Rh impurity in orthorhombic molybdenum hemicarbide in Pbcn (rich limits set by the pure elements or spontaneous vacancies, ignoring other compounds) was studied in RPBE on r2SCAN geometries (remark: not checked against measurements), where its activation energy for interstitial diffusion at equilibrium under Mo-rich conditions, referenced to the most stable site equals 4.92 eV and its activation energy for interstitial diffusion at equilibrium under C-rich conditions, referenced to the most stable site equals 5.20 eV. Ti incorporated on the La sublattice (Ti_La) in hexagonal lanthanum(III) oxide in P-3m1 (net spin 0 μB at charge +1 and 1 μB at charge 0) was studied in HSE (remark: the host also self-traps holes; such values missed their lab check), where its full width at half maximum of the emission band at 0 K for hole capture at charge 0 equals 0.57 eV. The La–C complex (La_Hf–C_O) in baddeleyite-type hafnium dioxide (charge +2, spin 1/2, on the O site with 3 Hf at a mean 2.08 Å, about C1 symmetry, nucleus: O with 4 Hf at 2.10 to 2.23 Å, 2.65 Å from the atom with the most spin) was studied in HSE, where its ¹⁷O HFC principal value Aii (lowest in magnitude) equals -7.90 MHz, its ¹⁷O HFC principal value Aii (second largest in magnitude) equals -7.93 MHz, its oxygen-17 hyperfine interaction tensor eigenvalue farthest from zero equals -16.7 MHz and its core correction A1c to the ¹⁷O Fermi-contact hyperfine coupling equals 1.97 MHz. Within PBE0-D3(BJ) on r2SCAN+rVV10 geometries, the reaction Na-O + NH3 → Na-NH2 + H-O of one molecule with one Na-O bond in Na2Si2O5 glass (at one 2.28 Å bond picked as typical, with the attacked Na bonded to 5 O, and the leaving O to 1 Si and 3 Na at angles of 86°, 99° and 134° to the bond) (remark: the same calculation in r2SCAN+rVV10 missed its lab check on reaction energies; a learned potential made the glass; other bonds change too; the search is unsure in glasses with a metal; includes a lasting rearrangement of the glass) is found to have an overall reaction energy from the free gas molecule and guest-free glass to the product (negative if downhill) of 1.51 eV. Within non-spin-polarized r2SCAN+rVV10//rev-vdW-DF2 in VASP, the dissociation of adsorbed CH3CH2CH2C into adsorbed CH3CH2CHC and H on Rh(100) (remark: the same calculation in rev-vdW-DF2 missed its lab check; these minima needn't be the lowest) is found to have a forward barrier height from the neighboring reactant-side minimum to the saddle point of 0.515 eV and a transition-state energy relative to the local minimum just after it on the reaction path of 0.633 eV. CH3 on tetragonal MoSi2(112), Si-terminated, precovered with PF3 (4.0 nm⁻²) (1.24 nm² cell) was studied in r2SCAN+rVV10//rev-vdW-DF2 (remark: the same calculation in rev-vdW-DF2 missed its lab check on clean surfaces; the surface itself rearranges; the layer rearranges into a lower form than its reference; an adsorbed state may be short-lived; the layer has a lower arrangement that the search missed; the search may have missed a lower arrangement of the layer), where its binding energy to the surface (negative if bound) equals -2.88 eV. The reaction O-Si(OMe)3* + H2O → O-Si(OH)(OMe)2* + MeOH (co-reactant's ligand exchange; following O-H* + Si(OMe)4 → O-Si(OMe)3* + MeOH; the grafted Si is bonded to one O of the surface) on α-cristobalite SiO2(101) with 4.9 single silanols per nm² (1.63 nm² cell) was studied in rev-vdW-DF2//r2SCAN+rVV10 (remark: r2SCAN+rVV10 missed its lab check on barriers; a higher saddle may lie on the way), where its E_act (adsorbed reactants → TS) equals 1.14 eV, its ΔE‡ relative to separated reactants equals 0.43 eV and its reverse energy barrier from the product state before desorption equals 0.84 eV. Within LAK on r2SCAN geometries, a Ga atom (bonded to 4 O; to 5 O without the defect; 3.80 Å from the defect) at an O vacancy holding one H (charge +1; as H on metal; the missing O was bonded to 1 In and 2 Ga; nearest metals Ga at 1.7 Å, In at 2.2 Å, Ga at 2.8 Å, Ga at 3.0 Å and Ga at 3.3 Å) in amorphous In-Ga-O with In:Ga = 1:5 (remark: such values missed their lab check; a learned potential made the glass; includes a lasting rearrangement of the glass) is found to have a nuclear quadrupole coupling constant C_Q of ⁷¹Ga of 20.1 MHz. Dissolved Co in NbAl3 in I4/mmm (rich limits set by the pure elements or spontaneous vacancies, ignoring other compounds) was studied in PBEsol on r2SCAN geometries (remark: the same calculation in r2SCAN missed its lab check), where its activation energy for Al-vacancy-mediated diffusion at equilibrium under Nb-rich conditions, referenced to the most stable site equals 3.16 eV and its equilibrium activation energy for diffusion by the Al vacancy mechanism, relative to its most stable site (Al-rich limit) equals 5.02 eV. Within ωB97M-V on a saddle from the learned potential OrbMol-v2, the gas-phase oxidative addition Cu(hfac) + HI → CuH(hfac)I (hfac: hexafluoroacetylacetonate) (remark: not checked against measurements; DFT didn't confirm this saddle) is found to have a triplet-path TS energy relative to the isolated reactants (electronic, no ZPE) of 239.4 kJ mol⁻¹. the aqueous conversion of [Ca(H2SiO4)(H2O)6] (capped octahedral, singlet, ligand bound by 1 O, protonated at O ×2) to [Ca(H3SiO4)(OH)(H2O)6] (dodecahedral, singlet, ligand bound by 1 O, protonated at O ×3) (balanced by liquid water; ligand, in any protonation state: silicate) was studied in PBE0-D3(BJ)/SMD//B3LYP-D4 with no outer waters (remark: not checked against measurements), where its Gibbs energy change under standard-state conditions at 25 °C equals 4.5 kJ mol⁻¹. Within HSE06 on r2SCAN+rVV10 geometries, rock salt-type GaN:Fe (8.33% of cations) (stress-free, one quasi-random Ga44Fe4N48 cell) (remark: not checked against measurements; an electronic state is unsure) is found to have an E_VBM − E_VBM(wurtzite), aligned at the anions of 0.15 eV and a conduction band minimum relative to that of the wurtzite phase, anion-aligned of -0.86 eV. Within r2SCAN+rVV10, one Kr atom in Sc2O3 glass (at one cell's bottleneck, in a ring of 5 Sc and 5 O atoms, centred 1.29 Å from the nearest atom of the undisturbed glass, closest contact Kr to O 2.54 Å, at the transition state) (remark: a learned potential made the glass; bonds of the glass change; a lower path may be missing) is found to have a Bader charge on Kr of -0.02 e, a maximum displacement magnitude among the glass matrix atoms of 1.58 Å and a host strain energy of 3.94 eV. Within r2SCAN with semicore states, a Ga atom (bonded to 4 O at 1.81 to 1.89 Å) in amorphous Ga-Zn-O with Ga:Zn = 1:1 (defect-free, quenched sample 4) (remark: such values missed their lab check; a learned potential made the glass) is found to have a nuclear quadrupole coupling constant C_Q of ⁷¹Ga of 18.1 MHz. a free-standing ZrO2 slab (parent phase: tetragonal P42/nmc, orientation: (101), cation layers: 6) (indexed on a 3.6 × 3.6 × 5.2 Å cell, with 2 H2O taken up on each face, doped with 1 Al for Zr and 1 interstitial H per 45 Å² cell, dopants in the outermost cation layer) was studied in one-shot HSE06 on r2SCAN+rVV10 orbitals and geometries (remark: the same calculation in r2SCAN+rVV10 missed its lab check; the doped film is only metastable with the dopants in the middle), where its segregation energy E_seg relative to the slab centre (negative = favourable) equals -1.485 eV per Al. Within HSE06 ΔSCF on r2SCAN geometries, the O–N complex (O_C–N_C) in 4H-carborundum (4H polytype, charge -1, on the C site with 4 Si at 1.89 Å and the C site with 4 Si at 1.88 to 1.90 Å, atom: N with 3 Si at 1.74 to 1.79 Å, part of the defect) (remark: such values missed their lab check) is found to have a N 1s core-level binding energy shift relative to substitutional N on the C site in charge state +1 of -2.51 eV. Sb on P's site in Ga3AlP4 in P-43m (an ordered alloy, with the pure elements as reservoirs) was studied in r2SCAN with HSE06 band edges (remark: not checked against measurements), where its midgap formation energy equals 1.21 eV and its energetically most favorable charge state, Fermi level halfway between VBM and CBM equals 0.00 e. Within LAK on r2SCAN geometries, a Zn atom (bonded to 4 O; 2.43 Å from the defect) at interstitial H (charge -1; as a hydroxyl; nearest metals Zn at 2.4 Å, Zn at 2.5 Å, Zn at 2.6 Å, Zn at 2.8 Å and In at 3.3 Å) in amorphous In-Zn-O with In:Zn = 1:1 (remark: such values missed their lab check; a learned potential made the glass; it may ionize in a larger cell; metals trap two of the electrons, and in HSE06 such forms are almost never as stable as charge +1) is found to have a C_Q(⁶⁷Zn) of -27.8 MHz. Within r2SCAN+rVV10, Ta(NtBu)(NEt2)3 adsorbed on bare Al(111) (coverage 0.69 per nm², intact) (remark: partly dissociated, with a bond stretched by over 18%) is found to have a shortest Ta_ads–Al_surf bond distance of 3.02 Å, a shortest N_ads–Al_surf bond distance of 1.97 Å, a largest change in Ta-N bond length on adsorption of 0.398 Å, a largest change in C-N bond length on adsorption of 0.033 Å and a largest change in C-H bond length on adsorption of -0.010 Å. Within r²SCAN, Si-doped InAlP2 (P-4m2, 1.4×10²¹ cm⁻³, 12.5% of Al sites substituted) (ordered alloy, periodic array of neutral dopants, at the undoped r2SCAN lattice, no spin-orbit coupling) (remark: the same calculation in HSE06 missed its lab check) is found to have a m*_opt (undoped host, rigid bands, same electron concentration) of 0.446 m_0 and an unscreened free-carrier plasma energy from rigid filling of the undoped host's conduction bands to the same electron concentration of 2.05 eV. Within RPBE + harmonic transition-state theory on rescaled r2SCAN geometries and vibrations, B migration by the interstitial mechanism in Mo3Si in Pm-3n (under 1 bar each of B2H6 and H2, as if the solution stayed dilute and no compound formed) (remark: not checked against measurements) is found to have a base-10 logarithm of the permeability in atoms per meter per second at 100 °C of -18.7, a base-10 logarithm of the permeability in atoms per meter per second at 400 °C of 2.1 and a base-10 logarithm of the permeability in atoms per meter per second at 800 °C of 11.8. Au incorporated on the In sublattice (Au_In) in bixbyite indium sesquioxide in Ia-3 (on the In site with 6 O neighbours at a mean 2.18 Å, net spin 0 μB at charge +2 and 1 μB at charge +1) was studied in DD-r2SCAN (remark: one charge is never the lowest (negative U)), where its mass-weighted atomic displacement between the relaxed +2 and +1 charge states equals 2.30 amu^½ Å and its maximum atomic displacement between charge states +2 and +1 equals 0.27 Å. An O atom (bonded to 1 In and 3 Zn at 1.93 to 2.23 Å) in amorphous multicomponent oxide with In, Ga and Zn cations in a mole ratio of 2:1:2 (defect-free, quenched sample 7) was studied in LAK on r2SCAN geometries (remark: such values missed their lab check; a learned potential made the glass), where its ¹⁷O NMR quadrupolar coupling parameter C_Q equals -1.60 MHz. N diffusion along the Σ11 (113)[1-10] symmetric tilt grain boundary in fcc Ag was studied in r²SCAN (remark: this method missed its lab check), where its total activation energy for diffusion along [1-10] equals 0.71 eV, its total activation energy for diffusion along [33-2] equals 0.87 eV, its activation energy in the easiest direction minus the bulk value equals 0.07 eV and its lowest grain-boundary diffusion activation energy relative to bulk, including the segregation energy equals -0.29 eV. KTaO3 in Pm-3m (cubic perovskite structure, in tension along [100], other stresses relaxed) was studied in r²SCAN (remark: past the first instability in r2SCAN), where its transverse strain perpendicular to the loading direction and to [010] at 15% tensile strain equals -1.7 %, its transverse strain perpendicular to the loading direction and to [010] at 17.5% tensile strain equals -1.9 %, its transverse strain perpendicular to the loading direction and to [010] at 20% tensile strain equals -2.1 %, its transverse strain perpendicular to the loading direction and to [010] at 22.5% tensile strain equals -2.2 %, its transverse strain perpendicular to the loading direction and to [010] at 25% tensile strain equals -2.4 % and its transverse strain perpendicular to the loading direction and to [010] at 27.5% tensile strain equals -2.5 %. Within r2SCAN+rVV10, the etch step CCl4(g) → CCl3 (on 2 Mo) + Cl (on 2 Mo), where the CCl3 is held only through its Cl, with no bond from its C to the surface (CCl4 breaking its C-Cl bond) on β-Mo2N (001), clean surface (1.44 nm² cell) (remark: a far lower form of the product probably exists; r2SCAN+rVV10's magnetism here may be an artefact; the surface is metastable, as it has a lower form) is found to have a zero-point energy correction to the reaction energy, from separated reactants to product of -0.04 eV. Ti on Al's site next to interstitial H in wurtzite AlN in P63mc (charge +1, spin 1/2, about Cs symmetry, nucleus: Ti with 4 N at 1.94 to 2.14 Å, part of the defect and with the most spin) was studied in r2SCAN on HSE06 geometries (remark: not checked against measurements; this charge is never the stable one), where its e²qQ/h of ⁴⁷Ti equals -28.1 MHz. An O atom (bonded to 3 Ga; 2.76 Å from the defect) at an O vacancy with one H 2.3 Å away (charge -1; as H on metal; the missing O was bonded to 1 In and 2 Ga; the metals nearest to the vacant site are Ga at 1.5 Å, Zn at 1.6 Å, Zn at 2.3 Å, Ga at 2.5 Å and Ga at 3.0 Å) in InGaZnO4 in the amorphous phase was studied in HSE06 on r2SCAN geometries (remark: such values missed their lab check; a learned potential made the glass; metals trap two of the electrons, and in HSE06 such forms are almost never as stable as charge +1), where its ¹⁷O NMR quadrupolar coupling parameter C_Q equals 5.18 MHz. An O atom (neighbours Ga at 1.82 Å (which has 3 O), Ga at 1.84 Å (4 O); 2.78 Å from the defect) at an O vacancy (charge 0; the missing O was bonded to 1 In and 2 Ga; nearest metals Ga at 1.6 Å, Ga at 1.7 Å, In at 2.0 Å, Ga at 3.0 Å and Ga at 3.3 Å) in amorphous multicomponent oxide with In, Ga and Zn cations in a mole ratio of 1:4:1 (1 eV broadening, energy scale calibrated to ZnO's measured peak) was studied in LAK with a full core hole on r2SCAN geometries (remark: such values missed their lab check; a learned potential made the glass), where its oxygen K-edge absorption peak energy (5th of 5 peaks) equals 545.7 eV. the fragmentation of surface-bound Ru(CH2CHCHCH2)(CO)3 into surface-bound Ru(CO)3 and CH2CHCHCH2 on the (0001) face of ruthenium initially covered by 1.9 CH2CHCHCH2/nm² (1.59 nm² cell) was studied in r2SCAN+rVV10//rev-vdW-DF2 (remark: the same calculation in rev-vdW-DF2 missed its lab check on clean surfaces' barriers; a ligand is bound by another atom than usual), where its reaction barrier measured from the adsorbed reactant equals 1.02 eV. The reaction Sc(OiPr)* + 2 F* → Sc vacancy + ScF2(OiPr)(g) at a top Sc atom (originally bonded to 5 F) on ScF3(100) slab at its fivefold-coordinated site (1.62 nm² cell) was studied in HSE06-D3(BJ)//r2SCAN+rVV10 (remark: not checked against measurements; includes a rearrangement of the surface; the vacancy's form may be peculiar to r2SCAN+rVV10), where its energy required for desorption of the etch product equals 6.01 eV. The vacancy–B complex (Vac_Ga–B_Ga) in zinc-blende gallium(III) arsenide (charge -1, spin 1, about Cs symmetry, nucleus: As with 4 Ga at 2.45 to 2.48 Å, 6.87 Å from the atom with the most spin, mean of 2 alike) was studied in r2SCAN on HSE06 geometries (remark: the isotropic part lacks core polarization; in a test radical the isotropic part was over 25% off the all-electron value), where its ⁷⁵As isotropic hyperfine coupling constant a_iso equals 11.3 MHz and its ⁷⁵As dipolar hyperfine coupling A_dip (A∥ = A_iso + 2A_dip) equals 8.63 MHz.